1. adsorbate-free Co(0001), Ga atom (in C2H6Ga; bonded to 2 C, and to 3 Co of the surface) of the adsorbed product of the step GaMe3 → GaMe2* + Me*, adsorbed at an areal density of 1.19/nm²: r2SCAN+rVV10 (remark: the product may have lower forms) Ga–C bond length 1.98 Å, length of the shortest bond from gallium to surface cobalt 2.48 Å, largest Ga(adsorbate)–Co(surface) bond distance 2.79 Å, height relative to the topmost heavy atom of the surface before adsorption 2.1 Å